isolated Ru adatom on Cu(100) with 25% Sn in the top layer / PBEsol (remark: not checked against measurements; a lower route may have been missed; the adatom is metastable, as it's lower once it enters or rearranges the surface; it may sink or react before it hops; the adatom is partly embedded, or the surface buckles under it; the added element's arrangement is assumed) / ΔE_hop, easy direction: 0.693 eV